Computed values

Task: estimate the r2SCAN ΔSCF on HSE06 geometries result for a Si atom (bonded to 1 H at 1.46 Å and 3 O at 1.59 to 1.69 Å; bonded to the added H; 0.1 Å into the amorphous Al2O3 from the interface) at an O vacancy with added 2 H (charge +2; 0.4 Å into the amorphous Al2O3 from the interface) in a stack of bilayer of a-Al₂O₃ on top of a-SiO₂ (remark: atoms' shifts narrowly missed their lab check; one small model of the interface; includes a wider rearrangement of the stack; the frozen core made Si's shifts 12% too large in test molecules).
Answer: core-level Si 2p binding-energy shift (relative to the same atom without the defect) 1.16 eV

Task: estimate the PBEsol ΔSCF on r2SCAN geometries result for the indium–nickel complex (In(Si)–Niᵢ) in Si (charge +1, atom: Si with 1 Ni at 2.32 Å, 3 Si at 2.33 to 2.36 Å and 1 In at 2.73 Å, 2.3 Å from the defect) (remark: such values missed their lab check; one k-point can split like atoms by about 0.3 eV; the frozen core may make Si's shifts 10 to 20% too large; less sure, as charge may have moved towards the hole).
Answer: core-level Si 2p binding-energy shift (relative to the perfect crystal) 0.10 eV

Task: estimate the HSE06 ΔSCF on r2SCAN geometries result for the silicon–vacancy complex (Si(Y)–V(O)) in C-type Y₂O₃ (charge +3, on the Y site with 6 O at 2.25 to 2.33 Å, atom: Si with 4 O at 1.67 to 1.69 Å, part of the defect) (remark: such values missed their lab check; the frozen core may make Si's shifts 10 to 20% too large).
Answer: core-level Si 2p binding-energy shift (relative to Si on Y's site at charge +1) 0.50 eV

Q: What does r2SCAN ΔSCF on HSE06 geometries give for a Si atom (bonded to 3 O at 1.59 to 1.65 Å and 1 N at 1.72 Å; 3.5 Å from the defect's centre; 1.7 Å into the amorphous SiO2 from the interface at the Si face (0001) of 4H-SiC) at interstitial H (charge +1; 1.4 Å into the amorphous SiO2 from the interface at the Si face (0001) of 4H-SiC) in a stack of nitrided SiO₂ on the (0001) and (000-1) faces of 4H-SiC (remark: atoms' shifts narrowly missed their lab check; one small model of the interface; the frozen core made Si's shifts 12% too large in test molecules)?
A: The core-level Si 2p binding-energy shift (relative to the same atom without the defect) is 0.48 eV.

Q: What does r2SCAN ΔSCF on HSE06 geometries give for a Si atom (bonded to 3 O at 1.65 to 1.68 Å and 1 Si at 2.38 Å; 1.3 Å from the defect's centre; 1.5 Å into the amorphous SiO2 from the interface) at an O vacancy (charge -1; spin moment 1 μB; 0.4 Å into the amorphous SiO2 from the interface) in a stack of SiO₂ over Si₃N₄ (remark: atoms' shifts narrowly missed their lab check; one small model of the interface; the mean of any spin-split line; the carrier is trapped on other atoms nearby; the frozen core made Si's shifts 12% too large in test molecules; includes this model's interface dipole)?
A: The core-level Si 2p binding-energy shift (relative to the mean line inside the amorphous Si3N4 without the defect) is 0.34 eV.

Q: What does r2SCAN ΔSCF on HSE06 geometries give for a Si atom (bonded to 3 N at 1.71 to 1.79 Å and 1 Se at 2.27 Å; bonded to the added Se; 2.1 Å into the amorphous Si3N4 from the interface at the metal face (0001) of Al0.25Ga0.75N) at an N dangling bond (backed by two Si and one Al) with Se in place of the N (charge 0; 1.4 Å into the amorphous Si3N4 from the interface at the metal face (0001) of Al0.25Ga0.75N) in a stack of Al₀.₂₅Ga₀.₇₅N with Si₃N₄ films on its polar faces (remark: atoms' shifts narrowly missed their lab check; one small model of the interface; the frozen core made Si's shifts 12% too large in test molecules)?
A: The core-level Si 2p binding-energy shift (relative to the mean line inside the amorphous Si3N4 without the defect) is -0.28 eV.

Task: estimate the r2SCAN ΔSCF on HSE06 geometries result for a Si atom (bonded to 4 Si at 2.35 to 2.63 Å; 2.1 Å from the defect's centre; 1.0 Å into the Si0.5Ge0.5 from the interface) at a Si vacancy (charge -2; 2.1 Å into the Si0.5Ge0.5 from the interface) in a stack of fully strained Si₀.₅Ge₀.₅ on Si(001) (remark: atoms' shifts narrowly missed their lab check; one small model of the interface; the frozen core made Si's shifts 12% too large in test molecules).
Answer: core-level Si 2p binding-energy shift (relative to the same atom without the defect) -0.74 eV

Q: What does PBEsol ΔSCF on HSE06 geometries give for a Si atom (bonded to 3 O at 1.62 to 1.63 Å and 1 Si at 2.37 Å; 1.2 Å from the defect's centre; 5.2 Å into the amorphous SiO2 from the interface) at an O vacancy (charge 0; 5.7 Å into the amorphous SiO2 from the interface) in a stack of amorphous SiO2 on amorphous InGaZnO4 (model 2) (remark: atoms' shifts narrowly missed their lab check; one small model of the interface; the frozen core made Si's shifts 12% too large in test molecules)?
A: The core-level Si 2p binding-energy shift (relative to the same atom without the defect) is -0.61 eV, the initial-state part of the Si 2p shift (relative to the same atom without the defect) is -0.21 eV and the final-state (screening) part of the Si 2p shift (relative to the same atom without the defect) is -0.40 eV.

Q: What does PBEsol ΔSCF on HSE06 geometries give for a Si atom (bonded to 2 O at 1.62 to 1.66 Å, 1 N at 1.73 Å and 1 Si at 2.59 Å; 1.3 Å from the defect's centre; 3.3 Å into the amorphous Si2N2O from the interface) at an O vacancy (charge 0; 2.8 Å into the amorphous Si2N2O from the interface) in a stack of Si₂N₂O film on the Si(001) substrate (remark: atoms' shifts narrowly missed their lab check; one small model of the interface; the frozen core made Si's shifts 12% too large in test molecules; includes this model's interface dipole)?
A: The core-level Si 2p binding-energy shift (relative to the mean line inside the Si without the defect) is 2.24 eV, the initial-state part of the Si 2p shift (relative to the mean line inside the Si without the defect) is 1.12 eV and the final-state (screening) part of the Si 2p shift (relative to the mean line inside the Si without the defect) is 1.12 eV.

Task: estimate the PBEsol ΔSCF on HSE06 geometries result for a Si atom (bonded to 4 O at 1.60 to 1.61 Å; 1.3 Å into the amorphous SiO2 from the interface) in a stack of SiO2 on diamond(111) (remark: atoms' shifts narrowly missed their lab check; one small model of the interface; the frozen core made Si's shifts 12% too large in test molecules).
Answer: core-level Si 2p binding-energy shift (relative to the mean line inside the amorphous SiO2) -1.58 eV, initial-state part of the Si 2p shift (relative to the mean line inside the amorphous SiO2) -1.23 eV and final-state (screening) part of the Si 2p shift (relative to the mean line inside the amorphous SiO2) -0.35 eV

Task: estimate the PBEsol ΔSCF on HSE06 geometries result for a Si atom (bonded to 4 O at 1.61 to 1.62 Å; bonded to the added O; 4.7 Å into the amorphous SiO2 from the interface) at interstitial O (charge -1; spin moment 1 μB; 4.1 Å into the amorphous SiO2 from the interface) in a stack of SiO₂/Si(001) interface at a compressive biaxial strain of 1.5% (remark: atoms' shifts narrowly missed their lab check; one small model of the interface; the mean of any spin-split line; includes a wider rearrangement of the stack; atoms move off their sites; a lower structure may be missing; the frozen core made Si's shifts 12% too large in test molecules; not converged with the cell's size).
Answer: core-level Si 2p binding-energy shift (relative to the same atom without the defect) -0.33 eV

Task: estimate the PBEsol ΔSCF on r2SCAN geometries result for the carbon–silicon complex (C(As)–Si(Al)) in AlAs (charge 0, atom: Si with 1 C at 1.90 Å and 3 As at 2.45 Å, part of the defect) (remark: such values missed their lab check; one k-point can split like atoms by about 0.3 eV; the frozen core may make Si's shifts 10 to 20% too large).
Answer: core-level Si 2p binding-energy shift (relative to Si on Al's site at charge +1) -0.23 eV

Q: What does HSE06 ΔSCF give for a Si atom (bonded to 4 Si at 2.35 to 2.37 Å; 2.4 Å from the defect's centre; 2.0 Å into the Si0.75Ge0.25 from the interface) at a Si vacancy (charge -1; spin moment 1 μB; 3.4 Å into the Si0.75Ge0.25 from the interface) in a stack of SiO2 on Si0.75Ge0.25(001) strained to Si (remark: atoms' shifts narrowly missed their lab check; one small model of the interface; the alloy is an ordered stand-in; the mean of any spin-split line; atoms move off their sites; a bond of the stack has broken; the defect has rebonded away from its first site; the frozen core made Si's shifts 12% too large in test molecules)?
A: The core-level Si 2p binding-energy shift (relative to the same atom without the defect) is -0.51 eV.

Task: estimate the HSE06 ΔSCF on r2SCAN geometries result for the boron–scandium complex (B(C)–Sc(Si)) in 4H-SiC (4H polytype, charge 0, on the C site with 4 Si at 1.88 to 1.90 Å and the Si site with 4 C at 1.88 to 1.89 Å, atom: Si with 3 C at 1.86 to 1.91 Å and 1 B at 1.91 Å, 1.9 Å from the defect) (remark: such values missed their lab check; the frozen core may make Si's shifts 10 to 20% too large).
Answer: core-level Si 2p binding-energy shift (relative to the same site in the perfect crystal) -0.24 eV and core-level Si 2p binding-energy shift (relative to the mean over Si's sites in the perfect crystal) -0.26 eV

Task: estimate the PBEsol ΔSCF on HSE06 geometries result for a Si atom (bonded to 2 O at 1.64 to 1.65 Å and 2 Si at 2.28 to 2.32 Å; bonded to the added O; 1.2 Å into the Si from the interface) at interstitial O (charge 0; 0.5 Å into the Si from the interface) in a stack of Si4O5N2 on Si(001) (remark: atoms' shifts narrowly missed their lab check; one small model of the interface; the frozen core made Si's shifts 12% too large in test molecules).
Answer: core-level Si 2p binding-energy shift (relative to the mean line inside the Si without the defect) 1.26 eV, initial-state part of the Si 2p shift (relative to the mean line inside the Si without the defect) 0.57 eV and final-state (screening) part of the Si 2p shift (relative to the mean line inside the Si without the defect) 0.69 eV

Task: estimate the HSE06 ΔSCF result for a Si atom (bonded to 1 H at 1.51 Å, 1 O at 1.67 Å and 2 Si at 2.35 to 2.37 Å; bonded to the added H; 0.5 Å into the Si from the interface) at an O vacancy with added 2 H (charge 0; 0.2 Å into the Si from the interface) in a stack of Al2O3 on Si(001) (remark: atoms' shifts narrowly missed their lab check; one small model of the interface; includes a wider rearrangement of the stack; the frozen core made Si's shifts 12% too large in test molecules).
Answer: core-level Si 2p binding-energy shift (relative to the mean line inside the Si without the defect) 1.22 eV

Task: estimate the HSE06 ΔSCF result for a Si atom (bonded to 4 O at 1.60 to 1.63 Å; 5.5 Å into the amorphous SiO2 from the interface) in a stack of amorphous SiO₂ on a rutile SnO₂(101) substrate (remark: atoms' shifts narrowly missed their lab check; one small model of the interface; the frozen core made Si's shifts 12% too large in test molecules).
Answer: core-level Si 2p binding-energy shift (relative to the mean line inside the amorphous SiO2) 0.09 eV

Task: estimate the HSE06 ΔSCF result for a Si atom (bonded to 3 O at 1.61 to 1.65 Å and 1 Si at 2.37 Å; 1.4 Å from the defect's centre; 4.2 Å into the amorphous SiO2 from the interface) at an O vacancy (charge 0; 4.6 Å into the amorphous SiO2 from the interface) in a stack of interface model of monoclinic HfO₂(001) on a-SiO₂ (remark: atoms' shifts narrowly missed their lab check; one small model of the interface; the frozen core made Si's shifts 12% too large in test molecules).
Answer: core-level Si 2p binding-energy shift (relative to the same atom without the defect) -0.70 eV

Q: What does PBEsol ΔSCF on HSE06 geometries give for a Si atom (bonded to 3 O at 1.59 to 1.71 Å and 1 N at 1.73 Å; 3.1 Å from the defect's centre; 0.9 Å into the amorphous SiO2 from the interface) at a Ga dangling bond (backed by three N) with added H (charge +2; 0.3 Å into the amorphous SiO2 from the interface) in a stack of GaN(11̄00) with an overlayer of SiO₂ (remark: atoms' shifts narrowly missed their lab check; one small model of the interface; the passivant doesn't stay bonded at the defect; a bond of the stack has broken; the defect has rebonded away from its first site; the frozen core made Si's shifts 12% too large in test molecules)?
A: The core-level Si 2p binding-energy shift (relative to the mean line inside the amorphous SiO2 without the defect) is 1.20 eV, the initial-state part of the Si 2p shift (relative to the mean line inside the amorphous SiO2 without the defect) is 1.79 eV and the final-state (screening) part of the Si 2p shift (relative to the mean line inside the amorphous SiO2 without the defect) is -0.59 eV.

Task: estimate the PBEsol ΔSCF on HSE06 geometries result for a Si atom (bonded to 3 O at 1.62 to 2.17 Å and 1 H at 1.64 Å; bonded to the added H; 0.2 Å into the amorphous SiO2 from the interface) at an O vacancy with added 2 H (charge -2; 0.1 Å into the amorphous SiO2 from the interface) in a stack of orthorhombic Hf0.5Zr0.5O2(100) on amorphous SiO2 (remark: atoms' shifts narrowly missed their lab check; one small model of the interface; the alloy is an ordered stand-in; the frozen core made Si's shifts 12% too large in test molecules).
Answer: core-level Si 2p binding-energy shift (relative to the mean line inside the amorphous SiO2 without the defect) -2.40 eV, initial-state part of the Si 2p shift (relative to the mean line inside the amorphous SiO2 without the defect) -1.16 eV and final-state (screening) part of the Si 2p shift (relative to the mean line inside the amorphous SiO2 without the defect) -1.24 eV

Task: estimate the PBEsol ΔSCF on HSE06 geometries result for a Si atom (bonded to 1 H at 1.48 Å, 2 Si at 2.34 to 2.36 Å and 1 Ge at 2.39 Å; bonded to the added H; 1.5 Å into the Si0.75Ge0.25 from the Si0.75Ge0.25/SiO2 interface at the channel's upper face) at a Si vacancy with added 3 H (charge +1; 2.9 Å into the Si0.75Ge0.25 from the Si0.75Ge0.25/SiO2 interface at the channel's upper face) in a stack of Si₀.₇₅Ge₀.₂₅(001) channel strained to Si with HfO₂/SiO₂ as gate dielectric (remark: atoms' shifts narrowly missed their lab check; one small model of the interface; the alloy is an ordered stand-in; the frozen core made Si's shifts 12% too large in test molecules).
Answer: core-level Si 2p binding-energy shift (relative to the same atom without the defect) -0.08 eV, initial-state part of the Si 2p shift (relative to the same atom without the defect) -0.18 eV and final-state (screening) part of the Si 2p shift (relative to the same atom without the defect) 0.10 eV

Q: What does PBEsol ΔSCF on r2SCAN geometries give for Mg on In's site next to Si on In's site in zinc-blende InP [F-43m] (charge 0, atom: Si with 4 P at 2.27 to 2.30 Å, part of the defect) (remark: such values missed their lab check; one k-point can split like atoms by about 0.3 eV; the frozen core may make Si's shifts 10 to 20% too large)?
A: The core-level Si 2p binding-energy shift (relative to Si on In's site at charge +1) is -0.26 eV.

Q: What does PBEsol ΔSCF on r2SCAN geometries give for Mg on Al's site next to Si on Al's site in α-Al2O3 [R-3c] (charge 0, atom: Si with 6 O at 1.80 to 1.84 Å, part of the defect) (remark: such values missed their lab check; the frozen core may make Si's shifts 10 to 20% too large)?
A: The core-level Si 2p binding-energy shift (relative to Si on Al's site at charge +1) is -0.50 eV.

Q: What does r2SCAN ΔSCF on HSE06+D3(BJ) geometries give for a Si atom (bonded to 4 O at 1.57 to 1.77 Å; 3.4 Å from the defect's centre; 4.5 Å into the amorphous SiO2 from the interface) at an O vacancy (charge +2; 2.7 Å into the amorphous SiO2 from the interface) in a stack of a-SiO₂ on monolayer MoS₂ (remark: atoms' shifts narrowly missed their lab check; one small model of the interface; atoms move off their sites; not converged with the cell's size; the frozen core made Si's shifts 12% too large in test molecules)?
A: The core-level Si 2p binding-energy shift (relative to the mean line inside the amorphous SiO2 without the defect) is 1.63 eV.

Task: estimate the PBEsol ΔSCF on HSE06 geometries result for a Si atom (bonded to 1 O at 1.65 Å, 2 Ge at 2.39 to 2.42 Å and 1 Si at 2.48 Å; 1.3 Å from the defect's centre; 0.4 Å into the Si0.5Ge0.5 from the Si0.5Ge0.5/SiO2 interface at the channel's upper face) at an O vacancy (charge 0; 0.1 Å into the amorphous SiO2 from the Si0.5Ge0.5/SiO2 interface at the channel's upper face) in a stack of Si₀.₅Ge₀.₅(001) channel strained to Si with HfO₂/SiO₂ as gate dielectric (remark: atoms' shifts narrowly missed their lab check; one small model of the interface; the alloy is an ordered stand-in; the frozen core made Si's shifts 12% too large in test molecules).
Answer: core-level Si 2p binding-energy shift (relative to the same atom without the defect) -0.58 eV, initial-state part of the Si 2p shift (relative to the same atom without the defect) -0.17 eV and final-state (screening) part of the Si 2p shift (relative to the same atom without the defect) -0.41 eV

Q: What does HSE06 ΔSCF give for a Si atom (bonded to 3 N at 1.77 to 1.85 Å; 0.0 Å from the defect's centre; 5.2 Å into the amorphous Si3N4 from the interface at the N face (000-1) of GaN) at a Si dangling bond (backed by three N) (charge -1; 5.2 Å into the amorphous Si3N4 from the interface at the N face (000-1) of GaN) in a stack of Si3N4 on the polar faces of GaN (remark: atoms' shifts narrowly missed their lab check; one small model of the interface; the frozen core made Si's shifts 12% too large in test molecules)?
A: The core-level Si 2p binding-energy shift (relative to the same atom without the defect) is -1.85 eV.

Task: estimate the PBEsol ΔSCF on HSE06 geometries result for a Si atom (bonded to 3 Si at 2.35 to 2.41 Å; 2.1 Å from the defect's centre; 5.1 Å into the Si from the interface) at a Si vacancy (charge -1; spin moment 1 μB; 3.8 Å into the Si from the interface) in a stack of Si₃N₄ film on the Si(001) substrate (remark: atoms' shifts narrowly missed their lab check; one small model of the interface; the mean of any spin-split line; atoms move off their sites; the frozen core made Si's shifts 12% too large in test molecules).
Answer: core-level Si 2p binding-energy shift (relative to the mean line inside the Si without the defect) -0.78 eV

Task: estimate the HSE06 ΔSCF result for a Si atom (bonded to 1 H at 1.60 Å and 3 Si at 2.33 to 2.35 Å; bonded to the added H; 7.0 Å into the Si from the Si/SiO2 interface at the channel's lower face) at interstitial H (charge +1; 7.8 Å into the Si from the Si/SiO2 interface at the channel's lower face) in a stack of Hf₀.₅Zr₀.₅O₂/SiO₂/Si(001) (remark: atoms' shifts narrowly missed their lab check; one small model of the interface; the frozen core made Si's shifts 12% too large in test molecules).
Answer: core-level Si 2p binding-energy shift (relative to the mean line inside the Si without the defect) 1.08 eV

Q: What does HSE06 ΔSCF give for a Si atom (bonded to 3 O at 1.60 to 1.65 Å and 1 Si at 2.39 Å; 1.3 Å from the defect's centre; 6.2 Å into the amorphous HfSiO4 from the interface) at an O vacancy (charge 0; 5.7 Å into the amorphous HfSiO4 from the interface) in a stack of HfSiO₄ film on the Si(001) substrate (remark: atoms' shifts narrowly missed their lab check; one small model of the interface; the frozen core made Si's shifts 12% too large in test molecules; includes this model's interface dipole)?
A: The core-level Si 2p binding-energy shift (relative to the mean line inside the Si without the defect) is 2.52 eV.

Task: estimate the PBEsol ΔSCF on r2SCAN geometries result for the silicon–hydrogen complex (Si(In)–Hᵢ) in CuAu-I ordered InGaAs₂ [P4̄m2] (In and Ga in alternate (001) planes (the real alloy is mostly random), charge 0, atom: Si with 1 H at 1.52 Å and 4 As at 2.39 to 2.91 Å, part of the defect) (remark: such values missed their lab check; one k-point can split like atoms by about 0.3 eV; the frozen core may make Si's shifts 10 to 20% too large).
Answer: core-level Si 2p binding-energy shift (relative to Si on Ga's site at charge +1) -0.75 eV

Task: estimate the HSE06 ΔSCF on r2SCAN geometries result for the gallium–silicon complex (Ga(Ge)–Si(Ge)) in Ge (at the measured lattice, charge -1, atom: Si with 1 Ga at 2.38 Å and 3 Ge at 2.40 Å, part of the defect) (remark: such values missed their lab check; one k-point can split like atoms by about 0.3 eV; the frozen core may make Si's shifts 10 to 20% too large).
Answer: core-level Si 2p binding-energy shift (relative to Si on Ge's site at charge 0) -0.59 eV

Q: What does r2SCAN ΔSCF on HSE06 geometries give for a Si atom (bonded to 1 H at 1.48 Å, 2 O at 1.62 to 1.63 Å and 1 Si at 2.38 Å; bonded to the added H; 0.2 Å into the amorphous SiO2 from the Si/SiO2 interface at the channel's upper face) at interstitial H (charge 0; spin moment 1 μB; 1.3 Å into the amorphous SiO2 from the Si/SiO2 interface at the channel's upper face) in a stack of ZrO₂/SiO₂/Si(001) (remark: atoms' shifts narrowly missed their lab check; one small model of the interface; the mean of any spin-split line; the frozen core made Si's shifts 12% too large in test molecules; includes this model's interface dipole)?
A: The core-level Si 2p binding-energy shift (relative to the mean line inside the Si without the defect) is 2.00 eV.